Computed values

TaNbAsO7F [Amm2], lattice parameters set to TaNbSbO7F values / PBEsol / calculated bandgap energy: 0.00 eV
GaB3N2P2, isolated sheet, ΔL/L0 = +2% along the in-plane direction orthogonal to a shortest lattice vector, other dimensions clamped / HSEsol / calculated bandgap energy: 2.54 eV
GeSiO4 [C2221], under biaxial strain of +1% in the (010) plane / HSE06@PBE / calculated bandgap energy: 6.32 eV
La4Au3Zn [Pmm2] / HSEsol+SOC / calculated bandgap energy: 0.00 eV
α-magnesium pyrovanadate, ε_[010] = -3%, uniaxial / HSE06 / calculated bandgap energy: 4.93 eV
ZrTl6 [Fm-3m] / MS2 / calculated bandgap energy: 0.00 eV
SrMg2Hg6 [Immm], on the lattice of SrMg2Zn6 / HSE06 / calculated bandgap energy: 0.00 eV
C2N4O4Te3 [C2/c], external pressure of 1.5 GPa / BEEF-vdW / calculated bandgap energy: 0.55 eV
Sr2Pd3ZnGe4 [P-4m2], ε_[001] = +0.5%, uniaxial / HSE06 / calculated bandgap energy: 0.00 eV
NbMo3S2Se6 [P-6m2] / MS0 / calculated bandgap energy: 0.00 eV
ZrAg3 [P4/nmm] / r2SCAN / calculated bandgap energy: 0.00 eV
C6H4ClNO [P21], under biaxial strain of +2% in the (100) plane, other dimensions fixed / DD-r2SCANH / calculated bandgap energy: 3.59 eV
MnGeSe4 [P2/m], non-spin-polarized / LDA / calculated bandgap energy: 0.00 eV
CsV2S2O [P4/mmm] / r2SCAN+D3(BJ)-ATM / calculated bandgap energy: 0.00 eV
Ga3Al3P4As2 [P3m1] / HSE06 / calculated bandgap energy: 2.10 eV
NaBSe2 [I-42d], on the lattice of AgBSe2 / EV93 / calculated bandgap energy: 3.16 eV